First-principles data

compound, space group, case, functional, lowest optical phonon at the zone centre (negative if imaginary) [cm⁻¹]
BaTiTa2O8, P-3m1, on the lattice of BaTiV2O8, HSE06, -130.2
rhombohedral Y2In2GaN5, R-3m, -0.75% biaxial strain in the (10-10) plane, CHGNet 0.3.0 (machine-learned potential), -135.4
hexagonal Nb2PbC, P63/mmc, on the lattice of Nb2GaC, r2SCAN, 67.99
Pt2NiAl, P4/mmm, -, optPBE-vdW, 70.46
tetragonal ordered Ba0.25Ca0.75S, P4/mmm, -, SevenNet-l3i5+D3(BJ) (machine-learned potential), 54.62
rhombohedral HgZn3Se2Te2, R3m, "+2% uniaxial strain along [1-100], other dimensions held", PBEsol, 21.27
monoclinic AlBN2, Pm, +3.6% biaxial strain in the (100) plane, rev-vdW-DF2, 270.4
rhombohedral Mo2Mn3Si, R-3m, on the lattice of Nb2Mn3Si, r2SCAN, 130.9